crystal	system	method	remark	result
non-crystalline In–Ga–Zn oxide with [In]:[Ga]:[Zn] = 2:2:1	O atom (bonded to 1 In, 1 Ga and 1 Zn; 3.15 Å from the defect) at interstitial H (charge -1; as H on metal; nearest metals Ga at 1.6 Å, In at 1.9 Å, Ga at 2.7 Å, Zn at 3.1 Å and Ga at 3.2 Å)	HSE06 on r2SCAN geometries	such values missed their lab check; a learned potential made the glass; usually not the lowest form at this charge	¹⁷O NMR quadrupolar coupling parameter C_Q 4.64 MHz
melt-quenched amorphous InGaZnO4 (quench rate 3 K/ps)	O atom (bonded to 1 Ga and 2 Zn; to 1 In, 1 Ga and 2 Zn without the defect; 3.26 Å from the defect) at an O vacancy holding two H (charge 0; as two H on metals; the missing O was bonded to 1 In, 1 Ga and 1 Zn; nearest metals Zn at 2.1 Å, In at 2.1 Å, Zn at 2.7 Å, Ga at 3.0 Å and Ga at 3.1 Å)	LAK on r2SCAN geometries	such values missed their lab check; a learned potential made the glass	¹⁷O NMR quadrupolar coupling parameter C_Q 4.23 MHz
non-crystalline In–Ga–Zn oxide with [In]:[Ga]:[Zn] = 2:1:1	O atom (bonded to 2 In and 1 Zn; 3.71 Å from the defect) at an O vacancy holding one H (charge -1; as H on metal; the missing O was bonded to 3 In and 1 Zn; nearest metals Zn at 1.8 Å, In at 2.2 Å, In at 2.7 Å, In at 2.8 Å and In at 3.4 Å)	LAK on r2SCAN geometries	such values missed their lab check; a learned potential made the glass; it may ionize in a larger cell; metals trap two of the electrons, and in HSE06 such forms are almost never as stable as charge +1	¹⁷O NMR quadrupolar coupling parameter C_Q -1.99 MHz
non-crystalline In–Ga–Zn oxide with [In]:[Ga]:[Zn] = 2:1:2	O atom (bonded to 3 Ga; to 2 In and 2 Ga without the defect; 2.94 Å from the defect) at interstitial H (charge +1; as a hydroxyl; nearest metals Ga at 2.3 Å, Ga at 2.5 Å, Zn at 2.7 Å, Ga at 3.3 Å and In at 3.3 Å)	LAK on r2SCAN geometries	such values missed their lab check; a learned potential made the glass; includes a lasting rearrangement of the glass	¹⁷O NMR quadrupolar coupling parameter C_Q -2.29 MHz
amorphous In-Ga-Zn oxide (In:Ga:Zn = 2:3:1)	O atom (bonded to 2 In and 1 Ga; 2.55 Å from the defect) at an O vacancy holding one H (charge -1; as H on metal; the missing O was bonded to 1 In and 2 Ga; nearest metals Ga at 2.0 Å, In at 2.1 Å, Ga at 2.2 Å, Ga at 2.6 Å and Ga at 3.4 Å)	DFT-r2SCAN	such values missed their lab check; a learned potential made the glass; it may ionize in a larger cell; metals trap two of the electrons, and in HSE06 such forms are almost never as stable as charge +1	¹⁷O NMR quadrupolar coupling parameter C_Q 5.00 MHz; EFG tensor asymmetry 0.41
amorphous Ga-Zn oxide (Ga:Zn = 1:1)	O atom (bonded to 1 Ga and 3 Zn at 1.90 to 2.24 Å), defect-free, quenched sample 2	r2SCAN with semicore states	such values missed their lab check; a learned potential made the glass	¹⁷O NMR quadrupolar coupling parameter C_Q 3.34 MHz
amorphous In-Zn-O with In:Zn = 5:1	O atom (bonded to 4 In at 2.13 to 2.24 Å), pristine, quenched model 2	DFT-r2SCAN	such values missed their lab check; a learned potential made the glass	¹⁷O NMR quadrupolar coupling parameter C_Q 2.03 MHz; EFG tensor asymmetry 0.86
non-crystalline In–Ga–Zn oxide with [In]:[Ga]:[Zn] = 10:1:1	O atom (bonded to 3 In and 1 Ga at 1.87 to 2.49 Å), pristine, quenched model 4	HSE06 on r2SCAN geometries	such values missed their lab check; a learned potential made the glass	¹⁷O NMR quadrupolar coupling parameter C_Q 3.11 MHz
amorphous Ga-Zn-O with Ga:Zn = 2:1	O atom (bonded to 1 Ga and 2 Zn; to 2 Ga and 2 Zn without the defect; 3.23 Å from the defect) at an O vacancy (charge +2; the missing O was bonded to 2 Ga and 1 Zn; nearest metals Zn at 2.6 Å, Ga at 2.9 Å, Ga at 3.0 Å, Ga at 3.1 Å and Ga at 3.2 Å)	LAK on r2SCAN geometries	such values missed their lab check; a learned potential made the glass; the sign means little, as η is near 1	¹⁷O NMR quadrupolar coupling parameter C_Q -3.40 MHz
am-Ga2O3	O atom (bonded to 3 Ga at 1.91 to 2.01 Å), pristine, quenched model 3	r2SCAN with semicore states	such values missed their lab check; a learned potential made the glass	¹⁷O NMR quadrupolar coupling parameter C_Q 5.07 MHz
amorphous In-Ga-O with In:Ga = 2:1	O atom (bonded to 1 In and 2 Ga at 1.84 to 2.23 Å), pristine, quenched model 2	LAK on r2SCAN geometries	such values missed their lab check; a learned potential made the glass	¹⁷O NMR quadrupolar coupling parameter C_Q 5.74 MHz
amorphous Ga-Zn-O with Ga:Zn = 1:2	O atom (bonded to 2 Ga and 2 Zn; to 1 Ga and 2 Zn without the defect; 3.59 Å from the defect) at an O vacancy (charge +2; the missing O was bonded to 4 Zn; nearest metals Zn at 2.1 Å, Zn at 2.4 Å, Zn at 2.5 Å, Zn at 2.9 Å and Ga at 3.0 Å)	LAK on r2SCAN geometries	such values missed their lab check; a learned potential made the glass; includes a lasting rearrangement of the glass	¹⁷O NMR quadrupolar coupling parameter C_Q 2.69 MHz
amorphous In-Ga oxide (In:Ga = 1:1)	O atom (bonded to 2 In and 1 Ga; 2.60 Å from the defect) at interstitial H (charge -1; as H on metal; nearest metals Ga at 1.7 Å, In at 2.0 Å, Ga at 2.7 Å, In at 3.3 Å and In at 3.3 Å)	DFT-r2SCAN	such values missed their lab check; a learned potential made the glass; usually not the lowest form at this charge	¹⁷O NMR quadrupolar coupling parameter C_Q 4.76 MHz; EFG tensor asymmetry 0.27
non-crystalline In–Ga–Zn oxide with [In]:[Ga]:[Zn] = 1:2:1	O atom (bonded to 2 In and 1 Ga; 3.18 Å from the defect) at interstitial H (charge -1; as H on metal; nearest metals Ga at 1.7 Å, In at 2.1 Å, In at 2.4 Å, Zn at 2.8 Å and In at 3.0 Å)	DFT-r2SCAN	such values missed their lab check; a learned potential made the glass; usually not the lowest form at this charge; includes a lasting rearrangement of the glass	¹⁷O NMR quadrupolar coupling parameter C_Q 5.01 MHz; EFG tensor asymmetry 0.30
amorphous In-Ga-Zn oxide (In:Ga:Zn = 1:1:2)	O atom (bonded to 1 In, 1 Ga and 1 Zn; 3.48 Å from the defect) at an O vacancy (charge +2; the missing O was bonded to 2 In and 2 Zn; nearest metals In at 2.0 Å, Zn at 2.4 Å, In at 2.5 Å, Zn at 3.2 Å and Zn at 3.3 Å)	DFT-r2SCAN	such values missed their lab check; a learned potential made the glass; includes a lasting rearrangement of the glass	¹⁷O NMR quadrupolar coupling parameter C_Q 4.53 MHz; EFG tensor asymmetry 0.41
non-crystalline In–Ga–Zn oxide with [In]:[Ga]:[Zn] = 1:3:6	O atom (bonded to 2 Ga and 1 Zn; 3.16 Å from the defect) at an O vacancy holding two H (charge 0; as two H on metals; the missing O was bonded to 1 In, 1 Ga and 1 Zn; nearest metals Ga at 2.2 Å, Zn at 2.2 Å, In at 2.3 Å, Zn at 3.3 Å and Zn at 3.5 Å)	LAK on r2SCAN geometries	such values missed their lab check; a learned potential made the glass	¹⁷O NMR quadrupolar coupling parameter C_Q 4.50 MHz
non-crystalline In–Ga–Zn oxide with [In]:[Ga]:[Zn] = 5:1:3	O atom (of a hydroxyl; neighbours Zn at 2.09 Å (which has 4 O), Zn at 2.10 Å (4 O), In at 2.21 Å (5 O); H at 0.983 Å; 0.98 Å from the defect) at an O vacancy holding two H (charge +2; as one H on metal and a hydroxyl; the missing O was bonded to 3 In and 1 Ga; nearest metals Ga at 1.8 Å, In at 2.3 Å, In at 2.3 Å, In at 2.3 Å and In at 3.5 Å)	HSE06 on r2SCAN geometries	such values missed their lab check; a learned potential made the glass	¹⁷O NMR quadrupolar coupling parameter C_Q -5.25 MHz; EFG tensor asymmetry 0.73
amorphous In-Zn-O with In:Zn = 1:1	O atom (bonded to 3 In and 1 Zn; 3.19 Å from the defect) at an O vacancy holding two H (charge 0; as two H on metals; the missing O was bonded to 2 In and 1 Zn; nearest metals Zn at 1.9 Å, In at 2.0 Å, In at 2.1 Å, In at 3.1 Å and In at 3.4 Å)	HSE06 on r2SCAN geometries	such values missed their lab check; a learned potential made the glass; includes a lasting rearrangement of the glass	¹⁷O NMR quadrupolar coupling parameter C_Q 2.42 MHz
amorphous In-Ga-Zn oxide (In:Ga:Zn = 1:3:2)	O atom (bonded to 3 Ga; 3.72 Å from the defect) at an O vacancy holding two H (charge +2; as one H on metal and a hydroxyl; the missing O was bonded to 2 Ga and 1 Zn; nearest metals Ga at 1.7 Å, Zn at 1.9 Å, Ga at 2.5 Å, Ga at 3.1 Å and In at 3.5 Å)	LAK on r2SCAN geometries	such values missed their lab check; a learned potential made the glass	¹⁷O NMR quadrupolar coupling parameter C_Q 6.12 MHz
non-crystalline In–Ga–Zn oxide with [In]:[Ga]:[Zn] = 1:1:4	O atom (bonded to 1 In, 1 Ga and 2 Zn; 2.87 Å from the defect) at interstitial H (charge +1; as a hydroxyl; nearest metals Ga at 2.5 Å, Zn at 2.5 Å, Zn at 2.6 Å, Zn at 2.7 Å and In at 2.8 Å)	LAK on r2SCAN geometries	such values missed their lab check; a learned potential made the glass	¹⁷O NMR quadrupolar coupling parameter C_Q 2.02 MHz
non-crystalline In–Ga–Zn oxide with [In]:[Ga]:[Zn] = 3:1:1	O atom (bonded to 2 In and 1 Zn; 3.21 Å from the defect) at an O vacancy (charge +2; the missing O was bonded to 3 In; nearest metals In at 2.6 Å, In at 2.6 Å, In at 2.7 Å, In at 3.1 Å and In at 3.5 Å)	LAK on r2SCAN geometries	such values missed their lab check; a learned potential made the glass	¹⁷O NMR quadrupolar coupling parameter C_Q 3.82 MHz
non-crystalline In–Ga–Zn oxide with [In]:[Ga]:[Zn] = 4:2:3	O atom (neighbours Zn at 2.05 Å (which has 4 O), In at 2.14 Å (5 O), In at 2.17 Å (6 O), In at 2.27 Å (5 O); 2.54 Å from the defect) at an O vacancy (charge 0; the missing O was bonded to 3 In and 1 Zn; nearest metals In at 1.7 Å, In at 2.1 Å, Zn at 2.4 Å, In at 2.7 Å and Zn at 3.1 Å)	DFT-r2SCAN	such values missed their lab check; a learned potential made the glass; it may ionize in a larger cell	¹⁷O NMR quadrupolar coupling parameter C_Q -2.33 MHz; EFG tensor asymmetry 0.75
amorphous In-Ga-Zn oxide (In:Ga:Zn = 4:1:1)	O atom (bonded to 4 In; to 3 In without the defect; 3.56 Å from the defect) at an O vacancy (charge +2; the missing O was bonded to 3 In and 1 Zn; nearest metals Zn at 2.1 Å, In at 2.4 Å, In at 2.7 Å, In at 2.8 Å and Ga at 3.2 Å)	HSE06 on r2SCAN geometries	such values missed their lab check; a learned potential made the glass; includes a lasting rearrangement of the glass	¹⁷O NMR quadrupolar coupling parameter C_Q -1.54 MHz